{"compound": "LiF(100)/SrS(100) interface", "method": "r2SCAN+rVV10 with HSE06 band edges", "valence offset (film less substrate) [eV]": -4.66, "conduction offset (film less substrate) [eV]": 3.78}
{"compound": "cubic HfO2(111)/cubic ZrO2(111) interface", "method": "r2SCAN+rVV10 with HSE06 band edges", "valence offset (film less substrate) [eV]": 0.283, "conduction offset (film less substrate) [eV]": 0.720}